Relaxed structures from a DFT study of these cases:
- an O vacancy with added N near the interface of orthorhombic HfO2(100) on amorphous SiO2
- an O vacancy near the interface of orthorhombic HfO2(100) on amorphous SiO2

They can include metastable forms and reference structures, such as a clean host or a free molecule. Learned potentials proposed many of the starting structures, and made any amorphous part.

A periodic cell (Hf50NO173Si37, charge +3, net moment 2 μB), relaxed in r2SCAN:
261
Lattice="11.2608 0 0 0.0512 11.2991 0 0 0 25.829" pbc="T T T"
O 11.143 10.234 0.028
O 6.707 1.102 0.14
O 2.807 6.008 0.06
O 4.694 7.79 0.215
O 9.263 1.927 0.322
O 0.315 6.75 0.299
O 7.129 8.822 0.295
O 2.437 10.857 0.354
O 4.83 4.194 0.453
Hf 2.415 1.848 0.947
Hf 9.054 4.127 0.949
Hf 1.041 4.933 0.932
Hf 4.576 5.972 1.22
Hf 11.267 8.572 1.161
Hf 6.829 10.729 1.249
Hf 5.869 2.825 1.347
Hf 3.635 9.511 1.347
Hf 10.438 0.618 1.423
Hf 8.184 7.401 1.39
O 8.768 10.693 1.736
O 4.236 1.584 1.804
O 1.933 8.422 1.765
O 10.851 3.701 1.857
O 6.501 6.223 1.853
O 7.674 3.341 2.423
O 2.018 3.411 2.44
O 0.969 1.093 2.46
O 9.904 7.916 2.538
O 5.374 10.1 2.471
O 3.238 5.594 2.612
O 8.833 5.616 2.574
O 6.5 1.043 2.719
O 4.177 7.927 2.724
O 11.024 10.192 2.665
O 0.73 6.143 2.925
O 7.502 8.617 3.031
O 3.058 10.688 3.042
O 9.785 1.613 3.124
O 5.307 3.946 3.08
Hf 0.275 2.851 3.609
Hf 7.021 5.107 3.627
Hf 2.415 7.3 3.596
Hf 4.673 0.579 3.657
Hf 9.254 9.671 3.693
Hf 7.949 1.835 4.006
Hf 3.431 4.076 3.985
Hf 10.265 6.298 3.991
Hf 5.674 8.562 4.015
Hf 1.258 10.864 3.988
O 3.485 1.977 4.474
O 10.313 4.235 4.516
O 5.817 6.507 4.5
O 1.27 8.762 4.476
O 8.072 11.064 4.534
O 0.517 1.304 5.033
O 9.545 8.093 5.042
O 7.287 3.578 5.057
O 2.753 5.821 5.079
O 5.057 10.341 5.061
O 1.679 3.552 5.216
O 8.447 5.822 5.201
O 10.696 10.355 5.246
O 6.138 1.318 5.285
O 3.943 8.065 5.291
O 4.647 4.256 5.729
O 0.188 6.526 5.712
O 6.932 8.81 5.736
O 2.462 11.051 5.729
O 9.133 2.029 5.769
Hf 0.086 8.608 6.239
Hf 2.311 1.811 6.267
Hf 9.086 4.09 6.268
Hf 4.568 6.327 6.267
Hf 6.842 10.881 6.271
Hf 10.339 0.642 6.597
Hf 5.852 2.901 6.639
Hf 1.364 5.122 6.624
Hf 8.113 7.398 6.574
Hf 3.657 9.655 6.618
O 6.415 6.214 7.113
O 4.129 1.742 7.209
O 10.91 3.965 7.171
O 1.906 8.556 7.16
O 8.654 10.793 7.17
O 0.848 1.136 7.594
O 9.883 7.939 7.63
O 7.628 3.442 7.703
O 3.143 5.651 7.663
O 5.434 10.211 7.709
O 8.781 5.672 7.825
O 11.009 10.171 7.813
O 6.522 1.165 7.92
O 2.004 3.38 7.915
O 4.268 7.953 7.866
O 0.772 6.256 8.338
O 9.764 1.742 8.431
O 5.259 3.959 8.417
O 7.526 8.504 8.363
O 3.096 10.796 8.378
Hf 2.491 7.399 8.846
Hf 9.2 9.704 8.842
Hf 4.747 0.661 8.926
Hf 0.204 2.889 8.923
Hf 6.944 5.214 8.881
Hf 1.239 10.806 9.112
Hf 10.191 6.409 9.171
Hf 7.92 1.927 9.297
Hf 3.437 4.04 9.314
Hf 5.707 8.661 9.262
O 5.692 6.601 9.677
O 1.271 8.742 9.757
O 10.352 4.372 9.863
O 8.222 11.197 9.938
O 3.564 1.965 10.001
O 0.641 1.234 10.107
O 2.736 5.814 10.221
O 9.593 8.148 10.235
O 10.671 10.355 10.348
O 7.291 3.699 10.367
O 8.402 5.95 10.371
O 5.028 10.434 10.366
O 3.863 8.178 10.522
O 6.181 1.436 10.555
O 1.63 3.511 10.596
O 4.649 4.312 11.041
O 0.118 6.629 11.043
O 6.953 8.943 10.961
O 2.274 10.861 11.019
O 9.11 2.185 11.13
Hf 4.453 6.383 11.426
Hf 0.064 8.695 11.418
Hf 2.191 1.567 11.483
Hf 9.005 4.254 11.484
Hf 6.826 10.954 11.636
Hf 10.003 0.444 11.668
Hf 1.202 5.193 11.799
Hf 8.169 7.513 11.814
Hf 3.713 9.726 11.949
Hf 5.915 3.032 12.024
O 6.366 6.317 12.133
O 10.818 3.921 12.475
O 0.317 1.429 12.615
N 1.958 8.689 12.633
O 8.511 11.04 12.597
O 2.936 5.865 12.764
O 9.814 8.168 12.827
O 3.506 0.689 12.886
O 8.767 5.765 12.956
O 10.978 10.249 12.95
O 6.134 1.248 13.052
O 4.619 7.72 13.128
O 5.329 10.294 13.143
O 1.906 3.188 13.231
O 7.451 3.77 13.168
Si 0.277 2.828 13.41
O 4.49 3.232 13.475
O 7.293 8.197 13.541
Si 6.084 7.177 13.565
O 2.354 9.402 13.75
Si 4.887 0.481 13.765
O 0.778 5.72 13.764
Si 10.212 9.239 13.997
Si 7.798 5.107 14.119
Si 2.259 5.985 14.296
Si 3.172 3.376 14.353
O 6.442 5.934 14.583
O 10.949 2.645 14.846
O 0.152 8.505 14.814
O 2.958 4.78 15.099
O 9.133 9.628 15.12
O 2.486 7.289 15.213
Si 1.686 8.668 15.175
O 4.805 0.647 15.378
O 2.846 2.222 15.434
O 8.679 4.935 15.446
O 0.356 0.269 15.954
Si 10.977 1.73 16.183
Si 4.107 1.783 16.36
O 9.418 7.335 16.376
O 5.002 3.147 16.474
O 1.827 9.525 16.514
O 9.435 1.516 16.596
Si 9.162 8.925 16.609
Si 9.366 5.75 16.685
O 10.777 5.007 16.989
Si 0.586 10.43 17.111
O 7.444 3.094 17.232
O 0.532 2.592 17.271
O 10.473 9.583 17.343
O 7.765 9.179 17.416
Si 5.992 3.616 17.681
Si 8.616 2.18 17.827
O 3.691 1.353 17.863
Si 11.037 3.797 18.057
O 6.056 5.193 18.062
O 8.601 5.564 18.075
O 1.015 11.13 18.494
O 9.677 3.108 18.642
O 7.94 1.003 18.687
Si 7.051 8.928 18.884
O 5.521 2.808 18.995
Si 7.293 5.819 18.952
O 0.718 4.305 19.233
O 5.436 9.088 19.155
Si 4.256 1.865 19.325
O 7.276 7.387 19.256
O 1.285 6.898 19.649
Si 8.422 0.106 19.939
O 7.783 9.948 19.904
O 10.06 11.288 19.865
Si 0.334 10.89 19.954
O 4.767 0.581 20.135
O 0.471 9.321 20.241
Si 1.121 5.416 20.294
O 3.276 2.667 20.357
O 7.42 5.054 20.36
O 3.049 8.752 20.394
Si 1.543 8.191 20.599
Si 4.661 8.807 20.573
O 2.534 5.07 20.974
O 0.97 0.473 21.105
O 5.033 4.412 21.177
O 8.054 0.891 21.279
O 5.166 7.444 21.297
Si 3.539 3.904 21.409
O 11.277 5.502 21.49
Si 6.552 4.626 21.646
Si 4.705 0.195 21.71
O 5.042 9.917 21.694
O 1.173 7.766 22.137
O 7.184 3.267 22.221
O 3.267 0.475 22.337
Si 7.259 1.676 22.406
Si 1.69 0.673 22.519
O 5.783 1.04 22.564
Si 0.376 6.462 22.738
O 6.503 5.791 22.79
Si 5.436 7.006 22.827
O 3.409 3.633 23.016
O 1.385 2.135 23.154
O 4.033 6.564 23.52
O 10.332 6.721 23.643
O 1.251 10.877 23.636
O 1.512 5.806 23.703
O 8.12 1.453 23.769
O 6.021 8.217 23.761
Si 2.524 2.832 24.109
Si 2.696 6.65 24.405
O 2.264 8.219 24.789
O 3.324 1.727 24.966
Si 10.115 6.431 25.233
Si 5.744 8.732 25.247
Si 1.133 11.067 25.216
Si 7.907 1.949 25.254
O 1.885 3.559 25.493
O 10.603 4.766 25.5
O 7.394 3.443 25.627
O 5.15 10.185 25.686
O 0.599 1.234 25.767
O 8.575 5.899 25.803
O 9.629 7.992 25.824

A periodic cell (Hf50NO173Si37, charge +2, net moment 3 μB), relaxed in r2SCAN:
261
Lattice="11.2608 0 0 0.0512 11.2991 0 0 0 25.829" pbc="T T T"
O 9.626 7.99 0
O 11.136 10.232 0.032
O 6.697 1.1 0.147
O 2.81 6.008 0.061
O 4.691 7.784 0.22
O 9.255 1.926 0.323
O 0.316 6.753 0.306
O 7.125 8.824 0.298
O 2.429 10.856 0.357
O 4.825 4.2 0.455
Hf 2.402 1.85 0.962
Hf 9.046 4.128 0.957
Hf 1.039 4.938 0.956
Hf 4.567 5.971 1.239
Hf 11.256 8.573 1.174
Hf 6.817 10.729 1.263
Hf 10.425 0.619 1.433
Hf 5.855 2.826 1.355
Hf 8.175 7.399 1.397
Hf 3.623 9.51 1.359
O 8.757 10.696 1.737
O 4.222 1.587 1.811
O 1.922 8.422 1.768
O 10.843 3.698 1.861
O 6.495 6.222 1.856
O 7.66 3.339 2.425
O 2.003 3.406 2.447
O 0.957 1.09 2.467
O 9.89 7.914 2.544
O 5.359 10.097 2.479
O 3.209 5.589 2.613
O 8.822 5.613 2.575
O 6.482 1.044 2.723
O 4.163 7.919 2.725
O 11.008 10.192 2.668
O 0.712 6.141 2.93
O 7.487 8.618 3.028
O 3.042 10.685 3.044
O 9.769 1.613 3.127
O 5.289 3.956 3.078
Hf 0.258 2.85 3.624
Hf 7.01 5.106 3.639
Hf 2.402 7.298 3.612
Hf 4.658 0.578 3.671
Hf 9.239 9.669 3.706
Hf 7.932 1.831 4.018
Hf 3.415 4.075 3.999
Hf 10.248 6.296 4.006
Hf 5.66 8.56 4.025
Hf 1.242 10.861 4
O 3.468 1.977 4.475
O 10.291 4.231 4.517
O 5.801 6.503 4.501
O 1.249 8.758 4.473
O 8.048 11.061 4.529
O 0.498 1.301 5.038
O 9.524 8.09 5.047
O 7.266 3.574 5.06
O 2.736 5.819 5.086
O 5.036 10.338 5.063
O 1.662 3.549 5.218
O 8.429 5.818 5.203
O 10.68 10.351 5.244
O 6.12 1.315 5.289
O 3.926 8.062 5.29
O 4.627 4.252 5.734
O 0.171 6.52 5.715
O 6.912 8.807 5.731
O 2.444 11.047 5.733
O 9.114 2.024 5.771
Hf 2.295 1.809 6.284
Hf 9.061 4.083 6.282
Hf 4.548 6.328 6.284
Hf 0.066 8.605 6.253
Hf 6.815 10.88 6.285
Hf 10.324 0.639 6.609
Hf 1.344 5.117 6.642
Hf 8.082 7.396 6.591
Hf 3.637 9.65 6.632
Hf 5.822 2.891 6.661
O 6.392 6.201 7.115
O 1.896 8.534 7.146
O 4.109 1.728 7.207
O 10.889 3.955 7.169
O 8.638 10.786 7.152
O 0.834 1.13 7.602
O 9.859 7.928 7.628
O 7.604 3.431 7.711
O 3.127 5.647 7.674
O 5.408 10.208 7.705
O 8.744 5.66 7.822
O 10.995 10.165 7.801
O 6.499 1.159 7.929
O 1.982 3.377 7.917
O 4.258 7.949 7.868
O 0.753 6.24 8.34
O 9.741 1.723 8.43
O 5.23 3.947 8.426
O 7.492 8.507 8.355
O 3.071 10.775 8.393
Hf 9.161 9.706 8.837
Hf 0.186 2.87 8.937
Hf 6.917 5.206 8.901
Hf 2.488 7.396 8.861
Hf 4.733 0.639 8.964
Hf 1.218 10.785 9.133
Hf 10.163 6.381 9.165
Hf 7.897 1.923 9.316
Hf 3.406 4.026 9.34
Hf 5.671 8.681 9.305
O 5.671 6.592 9.683
O 1.208 8.72 9.699
O 10.283 4.327 9.828
O 8.17 11.195 9.909
O 3.514 1.947 9.988
O 0.62 1.212 10.117
O 2.706 5.815 10.236
O 9.544 8.135 10.22
O 10.623 10.355 10.308
O 7.269 3.698 10.387
O 8.374 5.945 10.381
O 5.049 10.435 10.358
O 3.853 8.181 10.523
O 6.149 1.451 10.573
O 1.594 3.513 10.607
O 4.625 4.304 11.04
O 11.262 6.545 11.009
O 6.953 8.924 10.976
O 9.101 2.183 11.133
O 2.226 10.795 11.093
Hf 4.444 6.393 11.423
Hf 11.254 8.659 11.367
Hf 2.181 1.526 11.504
Hf 8.998 4.253 11.487
Hf 6.777 10.947 11.642
Hf 10.002 0.436 11.658
Hf 1.201 5.223 11.822
Hf 8.178 7.514 11.845
Hf 5.896 3.044 12.06
O 6.356 6.315 12.148
Hf 3.576 9.629 12.214
N 1.908 8.241 12.261
O 10.811 3.944 12.503
O 0.309 1.444 12.624
O 8.502 11.028 12.559
O 2.967 5.844 12.783
O 3.55 0.824 12.869
O 9.852 8.139 12.869
O 11.003 10.235 12.867
O 8.759 5.766 12.968
O 6.145 1.272 13.083
O 4.629 7.74 13.123
O 1.903 3.232 13.239
O 7.452 3.772 13.186
O 5.331 10.323 13.154
Si 0.283 2.842 13.419
O 4.511 3.336 13.527
Si 6.083 7.18 13.574
O 7.295 8.198 13.562
Si 4.883 0.504 13.779
O 0.788 5.825 13.756
Si 10.343 9.233 13.995
O 2.726 9.803 14.039
Si 7.794 5.109 14.13
Si 2.272 6.082 14.305
Si 3.162 3.453 14.367
O 6.441 5.941 14.6
O 0.373 8.652 14.755
O 10.985 2.64 14.867
O 2.902 4.843 15.13
O 2.595 7.404 15.138
Si 1.94 8.89 15.109
O 9.244 9.608 15.112
O 4.808 0.69 15.391
O 2.851 2.286 15.442
O 8.681 4.937 15.457
O 0.388 0.249 15.976
Si 11.015 1.71 16.195
Si 4.107 1.825 16.358
O 9.5 7.324 16.357
O 5.017 3.179 16.494
O 9.466 1.515 16.604
Si 9.236 8.912 16.601
O 1.893 9.509 16.614
Si 9.404 5.744 16.678
O 10.801 4.979 16.98
Si 0.644 10.402 17.132
O 7.466 3.092 17.247
O 0.56 2.573 17.294
O 7.821 9.145 17.402
O 10.514 9.572 17.374
Si 6.016 3.62 17.696
Si 8.645 2.178 17.829
O 3.686 1.396 17.863
Si 11.064 3.785 18.061
O 6.093 5.197 18.079
O 8.643 5.582 18.077
O 1.018 11.152 18.515
O 7.966 1.002 18.69
O 9.7 3.106 18.653
Si 7.089 8.919 18.865
O 5.539 2.813 19.012
Si 7.334 5.821 18.959
O 5.469 9.073 19.139
O 0.737 4.311 19.238
Si 4.26 1.881 19.325
O 7.313 7.386 19.274
O 1.304 6.905 19.657
Si 8.434 0.104 19.945
O 7.801 9.947 19.89
O 10.07 11.285 19.91
Si 0.349 10.902 19.967
O 4.748 0.58 20.124
Si 1.136 5.423 20.299
O 0.504 9.335 20.266
O 3.294 2.678 20.376
O 7.45 5.055 20.37
O 3.08 8.748 20.399
Si 1.57 8.197 20.606
Si 4.695 8.807 20.559
O 2.547 5.077 20.988
O 0.977 0.495 21.117
O 5.049 4.427 21.191
O 8.038 0.884 21.282
O 5.192 7.448 21.299
Si 3.555 3.915 21.426
O 0.027 5.509 21.492
Si 4.705 0.196 21.698
Si 6.572 4.636 21.652
O 5.081 9.925 21.673
O 1.195 7.765 22.144
O 7.198 3.273 22.227
O 3.271 0.442 22.348
Si 7.253 1.68 22.407
Si 1.698 0.675 22.531
O 5.767 1.065 22.55
Si 0.39 6.465 22.743
O 6.523 5.8 22.796
Si 5.447 7.01 22.831
O 3.425 3.639 23.032
O 1.406 2.14 23.163
O 4.042 6.56 23.516
O 10.345 6.724 23.65
O 1.242 10.884 23.643
O 1.523 5.802 23.703
O 8.103 1.447 23.774
O 6.018 8.224 23.768
Si 2.537 2.838 24.127
Si 2.707 6.648 24.406
O 2.274 8.216 24.781
O 3.33 1.731 24.983
Si 10.117 6.431 25.241
Si 1.123 11.068 25.225
Si 7.895 1.947 25.262
Si 5.737 8.732 25.257
O 1.886 3.562 25.506
O 10.603 4.769 25.511
O 7.386 3.442 25.629
O 5.14 10.183 25.695
O 0.59 1.236 25.773
O 8.574 5.899 25.803

A periodic cell (Hf50NO173Si37, net moment 1 μB), relaxed in r2SCAN:
261
Lattice="11.2608 0 0 0.0512 11.2991 0 0 0 25.829" pbc="T T T"
O 9.634 7.987 0.007
O 11.15 10.235 0.032
O 6.696 1.087 0.139
O 2.863 6.021 0.172
O 4.925 7.646 0.22
O 9.261 1.917 0.307
O 0.33 6.772 0.33
O 7.227 8.851 0.272
O 4.844 4.146 0.426
O 2.437 10.923 0.39
Hf 2.395 1.849 0.948
Hf 9.065 4.125 0.955
Hf 1.079 4.962 0.953
Hf 3.536 9.299 1.084
Hf 11.243 8.588 1.188
Hf 4.61 5.88 1.294
Hf 6.797 10.698 1.253
Hf 10.418 0.622 1.438
Hf 5.869 2.798 1.357
Hf 8.189 7.389 1.406
O 8.748 10.71 1.747
O 4.216 1.598 1.784
O 10.858 3.691 1.842
O 6.549 6.187 1.873
O 1.844 8.425 1.891
O 7.665 3.326 2.421
O 2.012 3.402 2.433
O 5.311 10.058 2.397
O 0.943 1.098 2.453
O 8.855 5.594 2.573
O 4.146 7.885 2.643
O 9.886 7.909 2.554
O 6.458 1.021 2.721
O 3.214 5.573 2.671
O 10.991 10.199 2.673
O 5.285 3.991 3.04
O 0.716 6.108 2.95
O 7.474 8.63 3
O 3.011 10.675 3.029
O 9.76 1.621 3.122
Hf 4.588 0.518 3.602
Hf 0.258 2.848 3.613
Hf 7.027 5.102 3.643
Hf 2.411 7.304 3.613
Hf 9.233 9.668 3.71
Hf 7.911 1.815 4.017
Hf 3.413 4.063 4.019
Hf 10.262 6.284 4.015
Hf 5.625 8.564 3.96
Hf 1.254 10.844 3.98
O 3.47 1.962 4.46
O 10.287 4.221 4.516
O 5.789 6.499 4.478
O 1.233 8.75 4.5
O 8.049 11.056 4.522
O 0.498 1.294 5.024
O 9.518 8.082 5.045
O 5.033 10.324 5.019
O 7.259 3.563 5.055
O 2.724 5.812 5.12
O 1.66 3.543 5.216
O 8.422 5.812 5.197
O 3.909 8.059 5.238
O 10.661 10.347 5.249
O 6.138 1.302 5.305
O 4.637 4.248 5.73
O 0.155 6.509 5.735
O 6.9 8.793 5.689
O 2.438 11.045 5.727
O 9.111 2.021 5.763
Hf 2.287 1.801 6.273
Hf 9.056 4.077 6.283
Hf 4.542 6.331 6.267
Hf 0.06 8.606 6.256
Hf 6.812 10.862 6.27
Hf 10.318 0.638 6.604
Hf 8.07 7.401 6.581
Hf 3.629 9.647 6.606
Hf 5.824 2.872 6.66
Hf 1.349 5.116 6.656
O 6.381 6.201 7.109
O 1.901 8.515 7.131
O 4.103 1.721 7.183
O 10.888 3.951 7.158
O 8.631 10.787 7.15
O 0.829 1.133 7.595
O 9.851 7.93 7.622
O 5.386 10.208 7.649
O 7.6 3.423 7.708
O 3.137 5.645 7.692
O 8.726 5.662 7.809
O 4.262 7.944 7.83
O 10.994 10.171 7.803
O 6.494 1.154 7.947
O 1.982 3.379 7.917
O 7.489 8.525 8.328
O 9.736 1.722 8.428
O 5.223 3.926 8.43
O 0.756 6.23 8.358
O 3.059 10.767 8.377
Hf 9.176 9.713 8.85
Hf 4.718 0.644 8.947
Hf 0.181 2.883 8.939
Hf 6.897 5.197 8.903
Hf 2.497 7.402 8.853
Hf 1.211 10.798 9.142
Hf 10.144 6.39 9.152
Hf 7.896 1.923 9.331
Hf 5.673 8.672 9.276
Hf 3.398 4.033 9.359
O 5.652 6.576 9.684
O 1.195 8.72 9.658
O 10.226 4.307 9.779
O 8.197 11.205 9.928
O 3.497 1.954 9.976
O 0.617 1.234 10.109
O 9.534 8.148 10.2
O 2.719 5.835 10.26
O 5.109 10.432 10.255
O 10.648 10.352 10.327
O 7.269 3.698 10.396
O 8.351 5.952 10.366
O 3.862 8.187 10.485
O 6.141 1.452 10.591
O 1.586 3.572 10.617
O 11.14 6.501 11.009
O 6.946 8.91 10.956
O 4.628 4.292 11.053
O 2.232 10.821 11.094
O 9.105 2.191 11.152
Hf 0.07 8.619 11.391
Hf 2.16 1.571 11.504
Hf 9.021 4.265 11.469
Hf 4.414 6.398 11.456
Hf 6.719 10.926 11.637
Hf 9.969 0.415 11.667
Hf 8.187 7.523 11.814
Hf 1.254 5.376 11.87
Hf 5.893 3.041 12.09
O 6.35 6.321 12.144
N 1.903 7.961 12.133
Hf 3.376 9.484 12.213
O 10.834 4.018 12.494
O 0.272 1.485 12.615
O 8.46 11.011 12.555
O 3.476 0.966 12.92
O 3.112 5.661 12.903
O 9.852 8.141 12.857
O 11 10.245 12.898
O 8.756 5.78 12.958
O 6.104 1.241 13.091
O 5.184 10.33 13.057
O 7.462 3.77 13.208
O 4.619 7.722 13.155
O 1.91 3.248 13.25
Si 0.287 2.893 13.394
O 7.288 8.223 13.539
O 4.553 3.353 13.595
Si 6.092 7.187 13.563
Si 4.801 0.494 13.742
O 0.861 5.85 13.807
Si 10.327 9.226 13.988
O 2.642 9.758 14.046
Si 7.808 5.12 14.123
Si 3.168 3.458 14.378
Si 2.357 6.052 14.355
O 6.47 5.965 14.607
O 0.329 8.606 14.777
O 11.002 2.71 14.858
Si 1.895 8.847 15.133
O 9.216 9.597 15.102
O 2.893 4.803 15.235
O 2.611 7.39 15.202
O 4.768 0.638 15.373
O 2.842 2.276 15.448
O 8.708 4.961 15.453
O 0.396 0.298 15.938
Si 11.039 1.766 16.169
Si 4.094 1.784 16.341
O 9.497 7.342 16.416
O 5.025 3.125 16.502
O 9.488 1.549 16.579
Si 9.213 8.934 16.598
O 1.835 9.512 16.626
Si 9.4 5.755 16.694
O 10.798 5.008 17.037
Si 0.611 10.457 17.104
O 0.563 2.615 17.301
O 7.471 3.081 17.252
O 7.791 9.154 17.398
O 10.467 9.65 17.361
Si 6.011 3.577 17.701
Si 8.657 2.167 17.816
O 3.683 1.355 17.856
Si 11.055 3.797 18.1
O 6.067 5.153 18.106
O 8.609 5.554 18.074
O 0.965 11.262 18.466
O 7.995 0.964 18.654
O 9.693 3.09 18.668
Si 7.075 8.908 18.864
O 5.552 2.75 19.011
Si 7.312 5.798 18.965
O 5.462 9.063 19.16
Si 4.254 1.84 19.316
O 0.673 4.303 19.33
O 7.294 7.37 19.253
O 1.27 6.885 19.67
Si 8.431 0.091 19.938
O 7.807 9.928 19.887
Si 0.352 10.93 19.926
O 10.067 11.288 19.964
O 4.731 0.542 20.127
O 0.528 9.348 20.076
O 3.288 2.654 20.356
O 7.454 5.06 20.388
Si 1.16 5.42 20.356
O 3.076 8.724 20.381
Si 1.544 8.218 20.556
Si 4.686 8.781 20.58
O 2.63 5.093 20.909
O 1.004 0.457 21.105
O 5.079 4.348 21.172
O 8.002 0.884 21.254
O 5.184 7.424 21.318
Si 3.568 3.896 21.401
O 0.178 5.506 21.647
Si 4.697 0.178 21.708
Si 6.577 4.615 21.666
O 5.065 9.904 21.691
O 1.088 7.917 22.086
O 7.229 3.262 22.237
O 3.269 0.446 22.355
Si 7.25 1.668 22.411
Si 1.696 0.672 22.535
O 5.759 1.063 22.542
O 6.486 5.761 22.811
Si 0.451 6.603 22.815
Si 5.452 7.013 22.867
O 3.387 3.667 23.003
O 1.396 2.149 23.129
O 4.07 6.685 23.626
O 1.233 10.895 23.646
O 10.35 6.764 23.662
O 6.163 8.21 23.726
O 8.101 1.415 23.77
O 1.603 6.186 23.853
Si 2.518 2.855 24.111
Si 2.81 6.949 24.644
O 3.312 1.741 24.948
O 2.636 8.479 25.14
Si 5.857 8.679 25.225
Si 1.138 11.076 25.233
Si 7.897 1.932 25.26
Si 10.135 6.438 25.252
O 1.874 3.585 25.472
O 10.627 4.787 25.504
O 7.402 3.431 25.615
O 5.184 10.105 25.606
O 0.579 1.245 25.756
O 8.588 5.894 25.8
